First-principles data

1. KBiS$_2$ (10$\bar{1}$4) (R$\bar{3}$m) deposited on LiZnP (110) (F$\bar{4}$3m): r²SCAN+rVV10 with HSE06 band edges E$_v$(KBiS$_2$) - E$_v$(LiZnP) -1.61 eV, E$_c$(KBiS$_2$) - E$_c$(LiZnP) -1.77 eV
2. GdGaO$_3$ (100) (Pnma) deposited on InP (110) (F$\bar{4}$3m): r²SCAN+rVV10 with HSE06 band edges (remark: 4f levels left out) E$_v$(GdGaO$_3$) - E$_v$(InP) -2.47 eV, E$_c$(GdGaO$_3$) - E$_c$(InP) 1.98 eV